Computed values

When FePd2Be3 [P4/mmm] (double counting: fixed, bands: r2scan, kelvin: 600) is calculated with r2SCAN+DMFT at 600 K with a fixed double counting, paramagnetic, the band gap of the paramagnetic state from DMFT is 0.0 eV, the largest long-lived local moment along one axis in paramagnetic DMFT is 1.14 μ_B and the max. local √⟨m_z²⟩ (DMFT) is 1.88 μ_B.
When MnRu [P-6m2] is calculated with PBEsol+DMFT at 600 K with a fixed double counting, paramagnetic, the band gap of the paramagnetic state from DMFT is 0.0 eV, the max. local √⟨m_z²⟩ (DMFT) is 2.93 μ_B and the largest long-lived local moment along one axis in paramagnetic DMFT is 2.20 μ_B.
When monoclinic Pd2Pt2In [C2/c] is calculated with r2SCAN+DMFT at 600 K with a fixed double counting, paramagnetic, the band gap of the paramagnetic state from DMFT is 0.0 eV, the DMFT quasiparticle mass enhancement m*/m_b is 1.00, the DMFT Sommerfeld coefficient per mole of formula units is 6.2 mJ/(mol K²), the max. local √⟨m_z²⟩ (DMFT) is 0.68 μ_B and the largest long-lived local moment along one axis in paramagnetic DMFT is 0.00 μ_B.
When ScZrMn3Ga [P63mc] (double counting: fixed, bands: r2scan, kelvin: 600) is calculated with r2SCAN+DMFT at 600 K with a fixed double counting, paramagnetic, the band gap of the paramagnetic state from DMFT is 0.0 eV, the DMFT persistent local moment is 1.54 μ_B and the instantaneous on-site magnetic moment m_inst (DMFT) is 2.56 μ_B.
We ran r2SCAN+DMFT at 600 K, paramagnetic on Nb4VN6 [P-6c2] (double counting: following, bands: r2scan, kelvin: 600) and found that its band gap of the paramagnetic state from DMFT is 0.0 eV, its largest long-lived local moment along one axis in paramagnetic DMFT is 0.93 μ_B and its max. local √⟨m_z²⟩ (DMFT) is 1.87 μ_B.
When Ta3Mo12Co [Pm-3m] (double counting: fixed, bands: r2scan, kelvin: 600) is calculated with r2SCAN+DMFT at 600 K with a fixed double counting, paramagnetic, the band gap of the paramagnetic state from DMFT is 0.0 eV, the DMFT quasiparticle mass enhancement m*/m_b is 1.50, the DMFT Sommerfeld coefficient per mole of formula units is 65.7 mJ/(mol K²), the largest long-lived local moment along one axis in paramagnetic DMFT is 0.90 μ_B and the max. local √⟨m_z²⟩ (DMFT) is 1.73 μ_B.
When hexagonal CoRu3 [P-6m2] is calculated with PBEsol+DMFT at 600 K with a fixed double counting, paramagnetic, the band gap of the paramagnetic state from DMFT is 0.0 eV, the DMFT quasiparticle mass enhancement m*/m_b is 1.58, the DMFT Sommerfeld coefficient per mole of formula units is 18.4 mJ/(mol K²), the max. local √⟨m_z²⟩ (DMFT) is 1.62 μ_B and the largest long-lived local moment along one axis in paramagnetic DMFT is 0.59 μ_B.
We ran PBEsol+DMFT at 600 K with J = 0.4 eV and a fixed double counting, paramagnetic on LaMn2P4 [I4/mmm] (j: 0.4, double counting: fixed, bands: pbesol, kelvin: 600) and found that its band gap of the paramagnetic state from DMFT is 0.0 eV, its DMFT quasiparticle mass enhancement m*/m_b is 1.36, its DMFT Sommerfeld coefficient per mole of formula units is 26.7 mJ/(mol K²), its largest long-lived local moment along one axis in paramagnetic DMFT is 0.40 μ_B and its max. local √⟨m_z²⟩ (DMFT) is 1.77 μ_B.
When CaNiN [P42/mmc] (double counting: fixed, bands: pbesol, kelvin: 600) is calculated with PBEsol+DMFT at 600 K with no U on the anions and a fixed double counting, paramagnetic, the band gap of the paramagnetic state from DMFT is 0.0 eV, the DMFT quasiparticle mass enhancement m*/m_b is 1.37, the DMFT Sommerfeld coefficient per mole of formula units is 4.3 mJ/(mol K²), the largest long-lived local moment along one axis in paramagnetic DMFT is 0.14 μ_B and the max. local √⟨m_z²⟩ (DMFT) is 1.05 μ_B.
We ran PBEsol+DMFT at 600 K, paramagnetic on hexagonal MgScNb3VN6 [P6322] (double counting: following, bands: pbesol, kelvin: 600) and found that its band gap of the paramagnetic state from DMFT is 0.0 eV, its DMFT quasiparticle mass enhancement m*/m_b is 2.90, its DMFT Sommerfeld coefficient per mole of formula units is 64.2 mJ/(mol K²), its largest long-lived local moment along one axis in paramagnetic DMFT is 1.50 μ_B and its max. local √⟨m_z²⟩ (DMFT) is 2.15 μ_B.
We ran PBEsol+DMFT at 600 K with a fixed double counting, paramagnetic on trigonal Ti2Fe2RhSn [P-3m1] (double counting: fixed, bands: pbesol, kelvin: 600) and found that its band gap of the paramagnetic state from DMFT is 0.0 eV, its DMFT quasiparticle mass enhancement m*/m_b is 1.93, its DMFT Sommerfeld coefficient per mole of formula units is 25.5 mJ/(mol K²), its largest long-lived local moment along one axis in paramagnetic DMFT is 0.66 μ_B and its max. local √⟨m_z²⟩ (DMFT) is 1.82 μ_B.
We ran PBEsol+DMFT at 600 K with a fixed double counting, paramagnetic on monoclinic CrTa19Nb4S16 [Pm] (double counting: fixed, bands: pbesol, kelvin: 600) and found that its band gap of the paramagnetic state from DMFT is 0.0 eV, its DMFT quasiparticle mass enhancement m*/m_b is 1.16, its DMFT Sommerfeld coefficient per mole of formula units is 27.5 mJ/(mol K²), its DMFT persistent local moment is 0.72 μ_B and its instantaneous on-site magnetic moment m_inst (DMFT) is 2.17 μ_B.
We ran r2SCAN+DMFT at 600 K with a fixed double counting, paramagnetic on tetragonal Ni2Pd5Sn [P4/mmm] (double counting: fixed, bands: r2scan, kelvin: 600) and found that its band gap of the paramagnetic state from DMFT is 0.0 eV, its largest long-lived local moment along one axis in paramagnetic DMFT is 0.64 μ_B and its max. local √⟨m_z²⟩ (DMFT) is 1.05 μ_B.
We ran r2SCAN+DMFT at 600 K with a fixed double counting, paramagnetic on rhombohedral Cr2CAs [R-3m] (double counting: fixed, bands: r2scan, kelvin: 600) and found that its band gap of the paramagnetic state from DMFT is 0.0 eV, its largest long-lived local moment along one axis in paramagnetic DMFT is 0.70 μ_B and its max. local √⟨m_z²⟩ (DMFT) is 2.10 μ_B.
We ran r2SCAN+DMFT at 600 K with J = 1.15 eV and a fixed double counting, paramagnetic on orthorhombic Mn2B (j: 1.15, double counting: fixed, bands: r2scan, kelvin: 600) and found that its band gap of the paramagnetic state from DMFT is 0.0 eV, its largest long-lived local moment along one axis in paramagnetic DMFT is 1.64 μ_B and its max. local √⟨m_z²⟩ (DMFT) is 2.65 μ_B. When Mn2B (phase not stated) is measured, the band gap is 0 eV (a metal, no gap).
When tetragonal MgVCoPd5 [P4/mmm] (double counting: fixed, bands: r2scan, kelvin: 600) is calculated with r2SCAN+DMFT at 600 K with a fixed double counting, paramagnetic, the band gap of the paramagnetic state from DMFT is 0.0 eV and the largest long-lived local moment along one axis in paramagnetic DMFT is 0.72 μ_B.